First-principles data

At the SevenNet-0 (machine-learned potential) level, the (110) surface of Mn1 Os1 V1 Zr1 (space group F-43m) (6.6-Å-thick slab) shows a surface energy of 1.98 J/m².
At the PBEsol level, the (010) surface of monoclinic KO3Cl (space group P21/m) (5.6 Å film) shows an electron affinity of 1.35 eV.
At the SevenNet-0+D3(BJ) (machine-learned potential) level, a neutral Ba interstitial in BaSrTi2O6 (space group R3m) (30-atom cell, from the pure elements) shows a formation energy of 5.97 eV.
At the PBE level, the (11-20) surface of nickeline (NiAs) (space group P63/mmc) (7.3-Å-thick slab) shows a density of states within about 0.4 eV of the Fermi level of 0.636 states/eV per atom.
According to WC, the (100) surface of TaNbN2 (space group Imm2) (5.9 Å film) has a work function of 3.86 eV.
At the HSEsol level, Al2 In1 O6 Sc1 (space group R3) shows a theoretical band gap of 5.17 eV.
According to r2SCAN, nitrogen on the oxygen site (N_{O}) (3-fold site) in Bi1 La1 O6 Ti2 (space group R32) (1 of 18 replaced) has a density of states within about 0.4 eV of the Fermi level of 0.435 states/eV per atom.
At the PBE level, InGa4Sb5 (space group R3m) shows a formation energy of -0.14 eV per atom.
At the PBEsol level, tetragonal BaFe2As2 (space group I4/mmm) shows a formation energy of -0.61 eV per atom.
At the LDA level, GaAlSb2 (space group R3m) shows a volume of 28.1 Å³ per atom.
At the PBEsol level, a neutral titanium vacancy defect (v_{Ti}) in As1 Ti1 (space group P63/mmc) (supercell of 32 atoms) shows a mean outward shift of the defect site's first shell of neighbours of -0.103 Å and a largest shift of a host atom of 0.150 Å.
At the PBE level, the (010) surface of Al1 As5 In4 (space group Cm) (4.3-Å-thick slab) shows a surface energy of 0.40 J/m².